Mg5STe4 (I-4m2) was studied in PET-OMAD-S (machine-learned potential), where its arithmetic mean of the Voigt and Reuss shear moduli equals 12.31 GPa, its VRH-averaged elastic modulus E equals 33.32 GPa, its elastic stiffness coefficient c11 equals 59.18 GPa, its elastic stiffness coefficient c12 equals 24.84 GPa, its elastic stiffness coefficient c13 equals 32.68 GPa and its elastic stiffness coefficient c33 equals 43.56 GPa.
Ti₃Rh₂NiGaAl₂ (Amm2) was studied in SevenNet-0 (machine-learned potential), where its arithmetic mean of the Voigt and Reuss shear moduli equals 28.89 GPa, its VRH-averaged elastic modulus E equals 81.31 GPa, its Poisson's ratio (Hill) equals 0.407, its polycrystalline longitudinal sound velocity equals 5.262 km s⁻¹, its transverse wave speed c_T in a polycrystalline solid equals 2.082 km s⁻¹ and its elastic Debye temperature θ_D equals 286.6 K.
Within MACE-MPA-0 (machine-learned potential), CsLiTe (P4/nmm) is found to have an arithmetic mean of the Voigt and Reuss shear moduli of 10.85 GPa, a VRH-averaged elastic modulus E of 26.61 GPa, an elastic stiffness coefficient c11 of 35.45 GPa, an elastic stiffness coefficient c12 of 10.83 GPa, an elastic stiffness coefficient c13 of 7.68 GPa and an elastic stiffness coefficient c33 of 25.09 GPa.
Ba₂AuO₂F (R3̄m) was studied in PET-OMAD-S (machine-learned potential), where its arithmetic mean of the Voigt and Reuss shear moduli equals 9.55 GPa, its VRH-averaged elastic modulus E equals 26.79 GPa, its elastic stiffness coefficient c11 equals 75.39 GPa, its elastic stiffness coefficient c12 equals 54.19 GPa, its elastic stiffness coefficient c13 equals 38.57 GPa and its elastic stiffness coefficient c33 equals 40.68 GPa.
Lu3Zr2N4 (P-3m1) was studied in PET-OMAD-S (machine-learned potential), where its arithmetic mean of the Voigt and Reuss shear moduli equals 108.9 GPa, its VRH-averaged elastic modulus E equals 271.2 GPa, its elastic stiffness coefficient c11 equals 343.4 GPa, its elastic stiffness coefficient c12 equals 101.0 GPa, its elastic stiffness coefficient c13 equals 95.15 GPa and its elastic stiffness coefficient c33 equals 330.2 GPa.
Within PET-OMAD-S (machine-learned potential), Y₄Cu₃Ir (Im3̄m) is found to have an arithmetic mean of the Voigt and Reuss shear moduli of 38.90 GPa, a VRH-averaged elastic modulus E of 101.7 GPa, an ω_max(Γ) of the simulation cell of 182.4 cm⁻¹, a ΔE_mix vs. Pm3̄m YIr and Pm3̄m YCu of -33.20 meV per atom, a Poisson's ratio (Hill) of 0.307 and a polycrystalline longitudinal sound velocity of 4.247 km s⁻¹.
AgCd₂InSe₂S₂ (Fmm2) was studied in PBEsol, where its arithmetic mean of the Voigt and Reuss shear moduli equals 15.73 GPa, its VRH-averaged elastic modulus E equals 43.21 GPa, its Poisson's ratio (Hill) equals 0.373, its polycrystalline longitudinal sound velocity equals 3.808 km s⁻¹ and its transverse wave speed c_T in a polycrystalline solid equals 1.712 km s⁻¹.
Within PET-MAD-S 1.6 (machine-learned potential), Ca2AuZn3 (R-3m) is found to have an arithmetic mean of the Voigt and Reuss shear moduli of 28.68 GPa, a VRH-averaged elastic modulus E of 73.97 GPa, an elastic stiffness coefficient c11 of 95.54 GPa, an elastic stiffness coefficient c12 of 41.34 GPa, an elastic stiffness coefficient c13 of 38.13 GPa and an elastic stiffness coefficient c33 of 101.0 GPa.
HfNbC (R3m) was studied in PET-OMAD-S (machine-learned potential), where its arithmetic mean of the Voigt and Reuss shear moduli equals 25.99 GPa, its VRH-averaged elastic modulus E equals 73.90 GPa, its elastic stiffness coefficient c11 equals 258.3 GPa, its elastic stiffness coefficient c12 equals 100.3 GPa, its elastic stiffness coefficient c13 equals 110.5 GPa and its elastic stiffness coefficient c33 equals 255.0 GPa.
Within PBEsol+D3, MgGa2Se4 (P-42m) is found to have an arithmetic mean of the Voigt and Reuss shear moduli of 20.22 GPa, a VRH-averaged elastic modulus E of 52.80 GPa, an elastic stiffness coefficient c11 of 66.40 GPa, an elastic stiffness coefficient c12 of 49.47 GPa and an elastic stiffness coefficient c13 of 32.22 GPa.
K2RbBiF6 (R3) was studied in PBEsol, where its arithmetic mean of the Voigt and Reuss shear moduli equals 9.89 GPa, its VRH-averaged elastic modulus E equals 26.34 GPa, its elastic stiffness coefficient c11 equals 48.03 GPa, its elastic stiffness coefficient c12 equals 27.69 GPa, its elastic stiffness coefficient c13 equals 18.63 GPa and its elastic stiffness coefficient c33 equals 26.00 GPa.
ZnBe4Se2Te3 (I-4m2) was studied in MACE-MPA-0 (machine-learned potential), where its arithmetic mean of the Voigt and Reuss shear moduli equals 32.61 GPa, its VRH-averaged elastic modulus E equals 83.84 GPa, its elastic stiffness coefficient c11 equals 112.3 GPa, its elastic stiffness coefficient c12 equals 27.20 GPa, its elastic stiffness coefficient c13 equals 50.89 GPa and its elastic stiffness coefficient c33 equals 105.3 GPa.
Within HSE06, MnBiSbO₆ (P312) is found to have an arithmetic mean of the Voigt and Reuss shear moduli of 49.81 GPa, a VRH-averaged elastic modulus E of 130.9 GPa, an ω_max(Γ) of the simulation cell of 652.5 cm⁻¹, a maximum local spin moment of 4.539 μ_B, a Poisson's ratio (Hill) of 0.314 and a polycrystalline longitudinal sound velocity of 5.141 km s⁻¹.
Within SevenNet-0 (machine-learned potential), Mg2Zn3Se4Te (Imm2) is found to have an arithmetic mean of the Voigt and Reuss shear moduli of 17.11 GPa, a VRH-averaged elastic modulus E of 45.93 GPa, a Poisson's ratio (Hill) of 0.342, a polycrystalline longitudinal sound velocity of 4.037 km s⁻¹, a transverse wave speed c_T in a polycrystalline solid of 1.979 km s⁻¹ and an elastic Debye temperature θ_D of 222.9 K.
ZnSnTeO6 (P312) was studied in MACE-MPA-0 (machine-learned potential), where its arithmetic mean of the Voigt and Reuss shear moduli equals 43.20 GPa, its VRH-averaged elastic modulus E equals 115.1 GPa, its elastic stiffness coefficient c11 equals 239.5 GPa, its elastic stiffness coefficient c12 equals 119.6 GPa, its elastic stiffness coefficient c13 equals 56.94 GPa and its elastic stiffness coefficient c33 equals 144.4 GPa.
Within PET-OMAD-S (machine-learned potential), Sr₂CaSe₃ (P3̄m1) is found to have an arithmetic mean of the Voigt and Reuss shear moduli of 28.46 GPa, a VRH-averaged elastic modulus E of 70.66 GPa, an elastic stiffness coefficient c11 of 81.45 GPa, an elastic stiffness coefficient c12 of 24.30 GPa, an elastic stiffness coefficient c13 of 31.38 GPa and an elastic stiffness coefficient c33 of 73.01 GPa.
Within SevenNet-l3i5 (machine-learned potential), InPO₄ (Cmmm) is found to have an arithmetic mean of the Voigt and Reuss shear moduli of 95.92 GPa, a VRH-averaged elastic modulus E of 246.8 GPa, a Poisson's ratio (Hill) of 0.286, a polycrystalline longitudinal sound velocity of 7.532 km s⁻¹, a transverse wave speed c_T in a polycrystalline solid of 4.121 km s⁻¹ and an elastic Debye temperature θ_D of 629.2 K.
Within PET-OMAD-S (machine-learned potential), B2 CoGa (at p = 9 GPa) is found to have an arithmetic mean of the Voigt and Reuss shear moduli of 75.38 GPa, a VRH-averaged elastic modulus E of 203.4 GPa, an elastic stiffness coefficient c11 of 266.9 GPa, an elastic stiffness coefficient c12 of 204.7 GPa, an elastic stiffness coefficient c44 of 134.4 GPa and a Poisson's ratio (Hill) of 0.350.
BaCa2Sb2 (P-3m1) was studied in PET-OMAD-S (machine-learned potential), where its arithmetic mean of the Voigt and Reuss shear moduli equals 16.59 GPa, its VRH-averaged elastic modulus E equals 42.26 GPa, its elastic stiffness coefficient c11 equals 54.83 GPa, its elastic stiffness coefficient c12 equals 23.41 GPa, its elastic stiffness coefficient c13 equals 23.49 GPa and its elastic stiffness coefficient c33 equals 35.84 GPa.
Within PBEsol, Ga₃AlP₂Sb₂ (Cmm2) is found to have an arithmetic mean of the Voigt and Reuss shear moduli of 38.22 GPa, a VRH-averaged elastic modulus E of 95.93 GPa, a Poisson's ratio (Hill) of 0.255, a Vickers hardness (empirical model) of 5.771 GPa and a polycrystalline longitudinal sound velocity of 5.003 km s⁻¹.
Within PBEsol, Ba₂Ca₄HfO₈ (I4/mmm) is found to have an arithmetic mean of the Voigt and Reuss shear moduli of 47.44 GPa, a VRH-averaged elastic modulus E of 121.8 GPa, an ω_max(Γ) of the simulation cell of 588.2 cm⁻¹, a Poisson's ratio (Hill) of 0.284, a polycrystalline longitudinal sound velocity of 5.651 km s⁻¹ and a transverse wave speed c_T in a polycrystalline solid of 3.102 km s⁻¹.
Rb2HgF5 (P4/mmm) was studied in PET-MAD-S 1.6 (machine-learned potential), where its arithmetic mean of the Voigt and Reuss shear moduli equals 6.03 GPa, its VRH-averaged elastic modulus E equals 16.45 GPa, its elastic stiffness coefficient c11 equals 31.83 GPa, its elastic stiffness coefficient c12 equals 5.37 GPa, its elastic stiffness coefficient c13 equals 13.21 GPa and its elastic stiffness coefficient c33 equals 71.49 GPa.
Within PET-OMat-S (machine-learned potential), InMnGaF6 (P312) is found to have an arithmetic mean of the Voigt and Reuss shear moduli of 11.92 GPa, a VRH-averaged elastic modulus E of 31.86 GPa, an elastic stiffness coefficient c11 of 69.54 GPa, an elastic stiffness coefficient c12 of 40.78 GPa, an elastic stiffness coefficient c13 of 19.88 GPa and an elastic stiffness coefficient c33 of 31.02 GPa.
Within PET-MAD-S 1.6 (machine-learned potential), AgHg₂Ga (R3m) is found to have an arithmetic mean of the Voigt and Reuss shear moduli of 5.26 GPa, a VRH-averaged elastic modulus E of 15.26 GPa, an elastic stiffness coefficient c11 of 51.68 GPa, an elastic stiffness coefficient c12 of 45.49 GPa, an elastic stiffness coefficient c13 of 49.05 GPa and an elastic stiffness coefficient c33 of 80.41 GPa.